{"compound": "N vacancy with added Cl near the Si3N4/Si(001) interface", "system": "0.1 Å into the Si from interface 1", "method": "HSE", "remark": "one site in one model; not checked against measurements", "binding energy of Cl relative to a free Cl atom (positive if bound), charge state +1 before and after binding [eV]": 3.36, "binding energy of Cl relative to a free Cl atom (positive if bound), charge state -1 before and after binding [eV]": 2.43, "binding energy relative to an isolated Cl atom with the Fermi level at the Si valence band maximum (positive = bound) [eV]": 3.60}
{"compound": "•Al≡N3 dangling bond with an added Cl, near the interface of Si3N4 on polar-face Al0.25Ga0.75N", "system": "0.7 Å into the Al0.25Ga0.75N from interface 1, the metal face, (0001), of Al0.25Ga0.75N against Si3N4", "method": "r²SCAN", "remark": "one site in one model; the site was built around H, so may be tight; a lower structure may be missing; not checked against measurements", "binding energy of Cl relative to a free Cl atom (positive if bound), charge state 0 before and after binding [eV]": 3.60, "Cl BE w.r.t. isolated atom (Fermi level at Al0.25Ga0.75N VB maximum, positive = bound) [eV]": 1.07, "Cl binding energy E_b (free-atom reference, positive if bound, E_F at Al0.25Ga0.75N midgap) [eV]": 2.52, "energy cost of removing the bound Cl as a free atom with E_F at the conduction band edge of Al0.25Ga0.75N [eV]": 3.60}
{"compound": "an O vacancy with added Cl near the interface of Al2O3 on As-terminated In0.5Ga0.5As(001)", "system": "1.0 Å into the amorphous Al2O3 from interface 1, the upper As-terminated (001) face of In0.5Ga0.5As against Al2O3", "method": "HISS", "remark": "one site in one model; includes a wider rearrangement of the stack; not checked against measurements", "binding energy of Cl relative to a free Cl atom (positive if bound), charge state 0 before and after binding [eV]": 1.61, "Cl BE w.r.t. isolated atom (Fermi level at In0.5Ga0.5As VB maximum, positive = bound) [eV]": 2.68, "Cl binding energy E_b (free-atom reference, positive if bound, E_F at In0.5Ga0.5As midgap) [eV]": 2.26}
{"compound": "V_N–Cl complex near the SiO2/polar GaN interface", "system": "1.3 Å into the GaN from interface 1, the Ga face, (0001), of GaN against SiO2", "method": "HISS", "remark": "one site in one model; the defect moves or rebonds away from this site; includes a wider rearrangement of the stack; a lower state of another sort isn't counted; its rebonding leaves an atom further out short of a bond; not checked against measurements", "Cl BE w.r.t. isolated atom (Fermi level at GaN VB maximum, positive = bound) [eV]": 0.18, "Cl binding energy E_b (free-atom reference, positive if bound, E_F at GaN midgap) [eV]": 2.21}
{"compound": "a regular Si-Si bond with added Cl near the interface of Si4O5N2 on Si(001)", "system": "1.0 Å into the Si from interface 1", "method": "HISS", "remark": "one site in one model; the defect moves or rebonds away from this site; its rebonding leaves an atom further out short of a bond; not checked against measurements", "binding energy of Cl relative to a free Cl atom (positive if bound), charge state 0 before and after binding [eV]": 1.42}
{"compound": "(V_O + Cl) near the interface of GaN(0001) with overlying Al2SiO5", "system": "0.8 Å into the amorphous Al2SiO5 from interface 1, the Ga face, (0001), of GaN against Al2SiO5", "method": "HISS", "remark": "one site in one model; not checked against measurements", "binding energy of Cl relative to a free Cl atom (positive if bound), charge state +1 before and after binding [eV]": 3.71, "energy cost of removing the bound Cl as a free atom with E_F at the conduction band edge of GaN [eV]": 2.94}
{"compound": "(V_O + Cl) near the interface of Al0.25Ga0.75N(0001) with overlying Al2O3", "system": "0.8 Å into the amorphous Al2O3 from interface 1, the Ga face, (0001), of Al0.25Ga0.75N against Al2O3", "method": "r²SCAN", "remark": "one site in one model; not checked against measurements", "binding energy of Cl relative to a free Cl atom (positive if bound), charge state +1 before and after binding [eV]": 2.99, "energy cost of removing the bound Cl as a free atom with E_F at the conduction band edge of Al0.25Ga0.75N [eV]": 1.84}
{"compound": "Cl-decorated O vacancy near the interface of amorphous HfO2 on amorphous InGaZnO4", "system": "5.7 Å into the amorphous HfO2 from interface 1", "method": "HSE", "remark": "one site in one model; a lower structure may be missing; includes a wider rearrangement of the stack; not checked against measurements", "binding energy E_b referenced to an isolated Cl atom, positive for a bound state, for the Fermi level at the conduction band minimum of amorphous InGaZnO4 [eV]": 2.05}